Simulation summary

r2SCAN gives Ba4ZnSi3 in Pmm2 a sunlight absorbed by an opaque piece of 58 %, a daylight through a 10 nm film of 37 %, a width of hyperbolic range of 0.00 eV and a mean interband ε2 from 800 to 2500 nm of 17.